## decomposition of surface-bound H2 to 2 surface-bound hydrogen atoms on Mo(110) already carrying 7.1 F per nm², 1.12 nm² of surface per periodic cell
harmonic transition-state theory on r2SCAN+rVV10//rev-vdW-DF2 results
remark: the same calculation in rev-vdW-DF2 missed its lab check on clean surfaces' barriers; the saddle has no imaginary mode on a rigid slab; the saddle is mainly another motion than the bond's breaking
log10 of the reverse rate constant in s⁻¹ at 300 °C, per site at unit coverages: 5.0
decadic logarithm of the reactive sticking coefficient at 300 °C in the absence of blocking by the layer: -0.7